Calculated properties

- non-crystalline InGaZnO4, O atom (neighbours Ga at 1.85 Å (which has 4 O), Zn at 2.05 Å (5 O), Zn at 2.12 Å (5 O), In at 2.19 Å (5 O); 3.77 Å from the defect) at interstitial H (charge -1; as H on metal; nearest metals Zn at 1.6 Å, In at 1.9 Å, Zn at 2.6 Å, Ga at 3.0 Å and In at 3.3 Å): r²SCAN (remark: not checked against measurements; a learned potential made the glass; usually not the lowest form at this charge; without the cell's charged background, about 0.2 eV higher per unit of positive charge; with the core hole its sign may differ) initial-state ΔBE(O 1s) vs. the O mean in the defect-free film 0.07 eV, ΔEB(O 1s, initial state) with respect to the same site in the defect-free cell -0.53 eV
- a-In-Zn-O (cation ratio In:Zn = 1:1), O atom (bonded to 2 In and 2 Zn; 3.31 Å from the defect) at an O vacancy (charge +2; the missing O was bonded to 1 In and 3 Zn; nearest metals Zn at 1.9 Å, In at 2.1 Å, Zn at 2.2 Å, Zn at 3.1 Å and Zn at 3.2 Å): r²SCAN (remark: not checked against measurements; a learned potential made the glass; without the cell's charged background, about 0.2 eV higher per unit of positive charge; with the core hole its sign may differ) initial-state ΔBE(O 1s) vs. the O mean in the defect-free film 0.54 eV, ΔEB(O 1s, initial state) with respect to the same site in the defect-free cell 0.06 eV
- a-InGaZnO (In:Ga:Zn = 1:3:2), O atom (of a hydroxyl; neighbours Zn at 2.02 Å (which has 4 O), Ga at 2.14 Å (6 O), In at 2.28 Å (5 O); H at 0.972 Å; 0.97 Å from the defect) at interstitial H (charge +1; as a hydroxyl; nearest metals Zn at 2.4 Å, Zn at 2.5 Å, Ga at 2.6 Å, Zn at 2.7 Å and In at 2.7 Å): r²SCAN (remark: not checked against measurements; a learned potential made the glass; without the cell's charged background, about 0.2 eV higher per unit of positive charge; with the core hole its sign may differ) initial-state ΔBE(O 1s) vs. the O mean in the defect-free film 0.89 eV, ΔEB(O 1s, initial state) with respect to the same site in the defect-free cell 1.42 eV
- a-InGaZnO (In:Ga:Zn = 5:1:6), O atom (bonded to 2 In and 2 Zn; 3.57 Å from the defect) at interstitial H (charge -1; as H on metal; nearest metals Ga at 1.6 Å, Ga at 2.4 Å, Zn at 2.4 Å, Zn at 2.9 Å and In at 3.2 Å): r²SCAN (remark: not checked against measurements; a learned potential made the glass; usually not the lowest form at this charge; without the cell's charged background, about 0.2 eV higher per unit of positive charge; with the core hole its sign may differ) initial-state ΔBE(O 1s) vs. the O mean in the defect-free film -0.04 eV, ΔEB(O 1s, initial state) with respect to the same site in the defect-free cell 0.23 eV
- amorphous In-Zn oxide (In:Zn = 1:5), O atom (bonded to 4 Zn; 2.21 Å from the defect) at an O vacancy holding two H (charge +2; as one H on metal and a hydroxyl; the missing O was bonded to 1 In and 3 Zn; nearest metals Zn at 1.9 Å, Zn at 2.2 Å, In at 2.3 Å, Zn at 2.8 Å and Zn at 3.1 Å): r²SCAN (remark: not checked against measurements; a learned potential made the glass; without the cell's charged background, about 0.2 eV higher per unit of positive charge; with the core hole its sign may differ) initial-state ΔBE(O 1s) vs. the O mean in the defect-free film -0.31 eV, ΔEB(O 1s, initial state) with respect to the same site in the defect-free cell 0.09 eV
- a-InGaZnO (In:Ga:Zn = 5:1:3), O atom (bonded to 3 In and 1 Zn; 3.42 Å from the defect) at an O vacancy holding one H (charge -1; as H on metal; the missing O was bonded to 3 In and 1 Zn; nearest metals In at 1.9 Å, Zn at 2.3 Å, In at 2.3 Å, In at 2.5 Å and In at 3.7 Å): r²SCAN (remark: not checked against measurements; a learned potential made the glass; it may ionize in a larger cell; metals trap two of the electrons, and in HSE06 such forms are almost never as stable as charge +1; without the cell's charged background, about 0.2 eV higher per unit of positive charge; with the core hole its sign may differ) initial-state ΔBE(O 1s) vs. the O mean in the defect-free film 0.16 eV, ΔEB(O 1s, initial state) with respect to the same site in the defect-free cell -0.03 eV
- a-In-Ga-O (cation ratio In:Ga = 1:1), O atom (bonded to 1 In and 2 Ga; 3.77 Å from the defect) at interstitial H (charge +1; as a hydroxyl; nearest metals Ga at 2.4 Å, In at 2.6 Å, In at 2.6 Å, In at 2.9 Å and In at 3.2 Å): r²SCAN (remark: not checked against measurements; a learned potential made the glass; without the cell's charged background, about 0.2 eV higher per unit of positive charge; with the core hole its sign may differ) initial-state ΔBE(O 1s) vs. the O mean in the defect-free film 0.08 eV, ΔEB(O 1s, initial state) with respect to the same site in the defect-free cell 0.07 eV
- non-crystalline In2O3, O atom (bonded to 4 In; 2.60 Å from the defect) at interstitial H (charge +1; as a hydroxyl; nearest metals In at 2.5 Å, In at 2.6 Å, In at 2.9 Å, In at 3.1 Å and In at 3.3 Å): r²SCAN (remark: not checked against measurements; a learned potential made the glass; the structure isn't a minimum in HSE06; without the cell's charged background, about 0.2 eV higher per unit of positive charge; with the core hole its sign may differ) initial-state ΔBE(O 1s) vs. the O mean in the defect-free film -0.01 eV, ΔEB(O 1s, initial state) with respect to the same site in the defect-free cell 0.09 eV
- amorphous In-Zn oxide (In:Zn = 1:3), O atom (bonded to 4 Zn; 3.55 Å from the defect) at interstitial H (charge +1; as a hydroxyl; nearest metals Zn at 2.3 Å, Zn at 2.4 Å, Zn at 2.5 Å, Zn at 2.6 Å and Zn at 2.7 Å): r²SCAN (remark: not checked against measurements; a learned potential made the glass; without the cell's charged background, about 0.2 eV higher per unit of positive charge; with the core hole its sign may differ) initial-state ΔBE(O 1s) vs. the O mean in the defect-free film 0.04 eV, ΔEB(O 1s, initial state) with respect to the same site in the defect-free cell 0.11 eV
- a-InGaZnO (In:Ga:Zn = 1:3:6), O atom (bonded to 1 In and 3 Zn; 3.41 Å from the defect) at interstitial H (charge -1; as H on metal; nearest metals Zn at 1.7 Å, In at 1.8 Å, In at 2.7 Å, Zn at 3.3 Å and In at 3.4 Å): r²SCAN (remark: not checked against measurements; a learned potential made the glass; usually not the lowest form at this charge; without the cell's charged background, about 0.2 eV higher per unit of positive charge; with the core hole its sign may differ) initial-state ΔBE(O 1s) vs. the O mean in the defect-free film -0.21 eV, ΔEB(O 1s, initial state) with respect to the same site in the defect-free cell -0.03 eV
- a-InGaZnO (In:Ga:Zn = 1:2:1), O atom (bonded to 1 Ga and 2 Zn; 3.52 Å from the defect) at an O vacancy (charge +2; the missing O was bonded to 1 Ga and 3 Zn; nearest metals Zn at 2.2 Å, Zn at 2.4 Å, Ga at 2.7 Å, Zn at 2.9 Å and In at 3.5 Å): r²SCAN (remark: not checked against measurements; a learned potential made the glass; without the cell's charged background, about 0.2 eV higher per unit of positive charge; with the core hole its sign may differ) initial-state ΔBE(O 1s) vs. the O mean in the defect-free film -1.01 eV, ΔEB(O 1s, initial state) with respect to the same site in the defect-free cell -0.38 eV
- a-InGaZnO (In:Ga:Zn = 1:4:1), O atom (bonded to 3 Ga; to 1 In and 3 Ga without the defect; 2.81 Å from the defect) at an O vacancy holding one H (charge -1; as H on metal; the missing O was bonded to 1 In and 2 Ga; nearest metals Ga at 1.7 Å, In at 1.8 Å, Ga at 2.3 Å, Ga at 3.2 Å and Ga at 3.3 Å): r²SCAN (remark: not checked against measurements; a learned potential made the glass; metals trap two of the electrons, and in HSE06 such forms are almost never as stable as charge +1; without the cell's charged background, about 0.2 eV higher per unit of positive charge; with the core hole its sign may differ) initial-state ΔBE(O 1s) vs. the O mean in the defect-free film 0.08 eV, ΔEB(O 1s, initial state) with respect to the same site in the defect-free cell -0.06 eV
- amorphous In-Ga oxide (In:Ga = 3:1), O atom (bonded to 3 In; to 4 In without the defect; 3.24 Å from the defect) at an O vacancy holding one H (charge -1; as H on metal; the missing O was bonded to 3 In and 1 Ga; nearest metals Ga at 1.3 Å, In at 1.7 Å, In at 2.6 Å, In at 2.6 Å and In at 3.7 Å): r²SCAN (remark: not checked against measurements; a learned potential made the glass; metals trap two of the electrons, and in HSE06 such forms are almost never as stable as charge +1; without the cell's charged background, about 0.2 eV higher per unit of positive charge; with the core hole its sign may differ) initial-state ΔBE(O 1s) vs. the O mean in the defect-free film -0.07 eV, ΔEB(O 1s, initial state) with respect to the same site in the defect-free cell -0.19 eV
- amorphous In-Ga-Zn oxide (In:Ga:Zn = 2:3:1), O atom (bonded to 2 In and 1 Ga; 1.64 Å from the defect) at interstitial H (charge -1; as a hydroxyl; nearest metals Zn at 2.5 Å, Ga at 2.6 Å, In at 2.8 Å, In at 2.9 Å and In at 3.0 Å): r²SCAN (remark: not checked against measurements; a learned potential made the glass; metals trap two of the electrons, and in HSE06 such forms are almost never as stable as charge +1; includes a lasting rearrangement of the glass; without the cell's charged background, about 0.2 eV higher per unit of positive charge; with the core hole its sign may differ) initial-state ΔBE(O 1s) vs. the O mean in the defect-free film -0.17 eV, ΔEB(O 1s, initial state) with respect to the same site in the defect-free cell 0.32 eV
- a-In-Zn-O (cation ratio In:Zn = 5:1), O atom (bonded to 2 In and 2 Zn; 3.30 Å from the defect) at interstitial H (charge -1; as H on metal; nearest metals In at 1.9 Å, In at 1.9 Å, Zn at 2.8 Å, Zn at 2.9 Å and In at 3.1 Å): r²SCAN (remark: not checked against measurements; a learned potential made the glass; usually not the lowest form at this charge; includes a lasting rearrangement of the glass; without the cell's charged background, about 0.2 eV higher per unit of positive charge; with the core hole its sign may differ) initial-state ΔBE(O 1s) vs. the O mean in the defect-free film -0.20 eV, ΔEB(O 1s, initial state) with respect to the same site in the defect-free cell -0.13 eV
- non-crystalline Ga2O3, O atom (bonded to 3 Ga; 3.22 Å from the defect) at an O vacancy holding one H (charge -1; as H on metal; the missing O was bonded to 3 Ga; nearest metals Ga at 1.5 Å, Ga at 1.7 Å, Ga at 2.2 Å, Ga at 2.9 Å and Ga at 3.4 Å): r²SCAN (remark: not checked against measurements; a learned potential made the glass; metals trap two of the electrons, and in HSE06 such forms are almost never as stable as charge +1; includes a lasting rearrangement of the glass; without the cell's charged background, about 0.2 eV higher per unit of positive charge; with the core hole its sign may differ) initial-state ΔBE(O 1s) vs. the O mean in the defect-free film 0.70 eV, ΔEB(O 1s, initial state) with respect to the same site in the defect-free cell 0.06 eV